{"compound": "AlO6TeTl", "space_group": "P321", "method": "HSE06", "theoretical minimum direct band gap [eV]": 2.78, "theoretical Eg^SOC [eV]": 2.75}